First-principles data

At the B3LYP-D4/C-PCM with 12 explicit outer waters level, [CrO3(O2)]2− in water (tetrahedral, singlet, ligand bound by 1 O; ligand, in any protonation state: peroxide) shows a mean bond length from Cr to the ligand's O of 1.766 Å, a mean bond length from Cr to oxo of 1.616 Å, a number of hydrogen bonds donated to the outer waters of 0.00 and a number of hydrogen bonds accepted from the outer waters of 8.

At the B3LYP-D4/C-PCM with 12 explicit outer waters level, the aqueous [Cr(HO2)(OH)(H2O)4]⁺ ion (octahedral, quartet, ligand bound by 1 O, protonated at O; ligand, in any protonation state: peroxide) shows a mean bond length from Cr to the ligand's O of 1.936 Å, a mean bond length from Cr to hydroxide of 1.940 Å, a mean bond length from Cr to water of 2.029 Å, a number of hydrogen bonds donated to the outer waters of 8 and a number of hydrogen bonds accepted from the outer waters of 5.